Calculated properties

[hybrid DFT (HSE06)] In6AlAs4Sb3 (space group Cm), substitutional tin impurity at the indium site (Sn(In)) (site 3 of 6), 1 of 18 replaced: computed HOMO-LUMO gap = 0.000 eV
[DFT-PBEsol] cubic BaSi2, substitutional strontium impurity at the barium site (Sr(Ba)), 1 of 8 replaced: computed HOMO-LUMO gap = 0.000 eV